Simulation summary

compound; system; theory; remark; binding energy E_b referenced to an isolated Se atom, positive for a bound state, for the Fermi level at the valence band maximum of amorphous InGaZnO₄ [eV]; binding energy of Se relative to a free Se atom (positive if bound), Fermi level at midgap of amorphous InGaZnO₄ [eV]
oxygen-vacancy–selenium complex near the interface of an amorphous SiO₂ film on amorphous InGaZnO₄; a-InGaZnO₄ side of interface 1, d = 1.3 Å; hybrid DFT (HSE06); "one site in one model; a lower structure may be missing; the passivant doesn't stay bonded at the defect; includes a wider rearrangement of the stack; an unsure charge correction; not checked against measurements"; 8.27; 3.02